Computed values

wurtzite AlN (space group P6$_3$mc), Sc$_\text{Al}$-Si$_\text{Al}$, charge 0, spin 1/2, about C1 symmetry, nucleus: Sc with 4 N at 2.05 to 2.13 Å, part of the defect and with the most spin | HSE06 | net unpaired spin inside the atomic Voronoi polyhedron 0.359 electrons | s-orbital spin population in the atom's PAW sphere 0.011 electrons | p contribution to the site's PAW-sphere spin magnetisation 0.034 electrons | N$_d$↑ − N$_d$↓ in the atom's PAW sphere 0.245 electrons